Computed values

- amorphous zirconium-copper (54 at.% Zr and 46 at.% Cu): r2SCAN (remark: a learned potential made the glass) phonon heat capacity Cv(500 K) in the harmonic approximation 0.313 J/(g K), phonon heat capacity Cv(600 K) in the harmonic approximation 0.314 J/(g K)
- melt-quenched amorphous Si₂₈.₃B₄.₇Ca₃.₃O₅₇.₄N₆.₄: r2SCAN+rVV10 (remark: a learned potential made the glass) phonon heat capacity Cv(500 K) in the harmonic approximation 0.979 J/(g K), phonon heat capacity Cv(600 K) in the harmonic approximation 1.05 J/(g K)
- melt-quenched amorphous arsenic-antimony-tellurium (50 at.% As, 17 at.% Sb and 33 at.% Te): r2SCAN+rVV10 (remark: a learned potential made the glass) phonon heat capacity Cv(100 K) in the harmonic approximation 0.190 J/(g K), phonon heat capacity Cv(150 K) in the harmonic approximation 0.218 J/(g K), phonon heat capacity Cv(200 K) in the harmonic approximation 0.230 J/(g K), phonon heat capacity Cv(250 K) in the harmonic approximation 0.236 J/(g K), phonon heat capacity Cv(300 K) in the harmonic approximation 0.240 J/(g K), phonon heat capacity Cv(400 K) in the harmonic approximation 0.244 J/(g K)
- amorphous B53P26Si21 oxide: r2SCAN+rVV10 (remark: a learned potential made the glass) phonon heat capacity Cv(100 K) in the harmonic approximation 0.287 J/(g K), phonon heat capacity Cv(150 K) in the harmonic approximation 0.435 J/(g K), phonon heat capacity Cv(200 K) in the harmonic approximation 0.568 J/(g K), phonon heat capacity Cv(250 K) in the harmonic approximation 0.685 J/(g K), phonon heat capacity Cv(300 K) in the harmonic approximation 0.786 J/(g K), phonon heat capacity Cv(400 K) in the harmonic approximation 0.948 J/(g K)
- melt-quenched amorphous Si₂₁.₃Ca₁₁.₅B₆Y₃.₈O₃₅.₁N₂₂.₄: r2SCAN+rVV10 (remark: a learned potential made the glass) phonon heat capacity Cv(100 K) in the harmonic approximation 0.248 J/(g K), phonon heat capacity Cv(150 K) in the harmonic approximation 0.390 J/(g K), phonon heat capacity Cv(200 K) in the harmonic approximation 0.505 J/(g K), phonon heat capacity Cv(250 K) in the harmonic approximation 0.600 J/(g K), phonon heat capacity Cv(300 K) in the harmonic approximation 0.677 J/(g K), phonon heat capacity Cv(400 K) in the harmonic approximation 0.790 J/(g K)
- melt-quenched amorphous La-Si-Hf-Al-O (cation ratio La:Si:Hf:Al = 62:23:9:6): r2SCAN+rVV10 (remark: a learned potential made the glass) phonon heat capacity Cv(500 K) in the harmonic approximation 0.432 J/(g K), phonon heat capacity Cv(600 K) in the harmonic approximation 0.447 J/(g K)
- melt-quenched amorphous Si-Ti-P-Zr-O (cation ratio Si:Ti:P:Zr = 61:18:14:7): r2SCAN+rVV10 (remark: a learned potential made the glass) phonon heat capacity Cv(100 K) in the harmonic approximation 0.255 J/(g K), phonon heat capacity Cv(150 K) in the harmonic approximation 0.394 J/(g K), phonon heat capacity Cv(200 K) in the harmonic approximation 0.509 J/(g K), phonon heat capacity Cv(250 K) in the harmonic approximation 0.604 J/(g K), phonon heat capacity Cv(300 K) in the harmonic approximation 0.683 J/(g K), phonon heat capacity Cv(400 K) in the harmonic approximation 0.800 J/(g K)
- melt-quenched amorphous Al₂₀.₉Si₂₀.₁O₃₃.₆N₂₅.₃: r2SCAN+rVV10 (remark: a learned potential made the glass) phonon heat capacity Cv(100 K) in the harmonic approximation 0.205 J/(g K), phonon heat capacity Cv(150 K) in the harmonic approximation 0.368 J/(g K), phonon heat capacity Cv(200 K) in the harmonic approximation 0.514 J/(g K), phonon heat capacity Cv(250 K) in the harmonic approximation 0.638 J/(g K), phonon heat capacity Cv(300 K) in the harmonic approximation 0.741 J/(g K), phonon heat capacity Cv(400 K) in the harmonic approximation 0.890 J/(g K)
- amorphous cobalt-chromium-boron (75 at.% Co, 5 at.% Cr and 20 at.% B): r2SCAN (remark: a learned potential made the glass) phonon heat capacity Cv(100 K) in the harmonic approximation 0.224 J/(g K), phonon heat capacity Cv(150 K) in the harmonic approximation 0.319 J/(g K), phonon heat capacity Cv(200 K) in the harmonic approximation 0.377 J/(g K), phonon heat capacity Cv(250 K) in the harmonic approximation 0.413 J/(g K), phonon heat capacity Cv(300 K) in the harmonic approximation 0.438 J/(g K), phonon heat capacity Cv(400 K) in the harmonic approximation 0.466 J/(g K)
- melt-quenched amorphous Nb-Al-Ti-Ge-O (cation ratio Nb:Al:Ti:Ge = 33:29:20:18): r2SCAN+rVV10 (remark: a learned potential made the glass) phonon heat capacity Cv(100 K) in the harmonic approximation 0.212 J/(g K), phonon heat capacity Cv(150 K) in the harmonic approximation 0.333 J/(g K), phonon heat capacity Cv(200 K) in the harmonic approximation 0.431 J/(g K), phonon heat capacity Cv(250 K) in the harmonic approximation 0.508 J/(g K), phonon heat capacity Cv(300 K) in the harmonic approximation 0.567 J/(g K), phonon heat capacity Cv(400 K) in the harmonic approximation 0.646 J/(g K)
- amorphous As27Ge15Se43Te15: r2SCAN+rVV10 (remark: a learned potential made the glass) phonon heat capacity Cv(100 K) in the harmonic approximation 0.207 J/(g K), phonon heat capacity Cv(150 K) in the harmonic approximation 0.246 J/(g K), phonon heat capacity Cv(200 K) in the harmonic approximation 0.265 J/(g K), phonon heat capacity Cv(250 K) in the harmonic approximation 0.275 J/(g K), phonon heat capacity Cv(300 K) in the harmonic approximation 0.281 J/(g K), phonon heat capacity Cv(400 K) in the harmonic approximation 0.288 J/(g K)
- amorphous Si63Zn37 oxide: r2SCAN+rVV10 (remark: a learned potential made the glass) phonon heat capacity Cv(100 K) in the harmonic approximation 0.260 J/(g K), phonon heat capacity Cv(150 K) in the harmonic approximation 0.383 J/(g K), phonon heat capacity Cv(200 K) in the harmonic approximation 0.481 J/(g K), phonon heat capacity Cv(250 K) in the harmonic approximation 0.562 J/(g K), phonon heat capacity Cv(300 K) in the harmonic approximation 0.627 J/(g K), phonon heat capacity Cv(400 K) in the harmonic approximation 0.725 J/(g K)
- amorphous Sb24As17Se51Te8: r2SCAN+rVV10 (remark: a learned potential made the glass) phonon heat capacity Cv(500 K) in the harmonic approximation 0.266 J/(g K), phonon heat capacity Cv(600 K) in the harmonic approximation 0.267 J/(g K)
- melt-quenched amorphous Hf-Al-Ti-O (cation ratio Hf:Al:Ti = 53:39:8): r2SCAN+rVV10 (remark: a learned potential made the glass) phonon heat capacity Cv(500 K) in the harmonic approximation 0.442 J/(g K), phonon heat capacity Cv(600 K) in the harmonic approximation 0.460 J/(g K)
- amorphous iron-boron-carbon (79 at.% Fe, 16 at.% B and 5 at.% C): r2SCAN (remark: a learned potential made the glass) phonon heat capacity Cv(500 K) in the harmonic approximation 0.505 J/(g K), phonon heat capacity Cv(600 K) in the harmonic approximation 0.514 J/(g K)
- amorphous Hf51Ta49 oxide: r2SCAN+rVV10 (remark: a learned potential made the glass) phonon heat capacity Cv(500 K) in the harmonic approximation 0.332 J/(g K), phonon heat capacity Cv(600 K) in the harmonic approximation 0.343 J/(g K)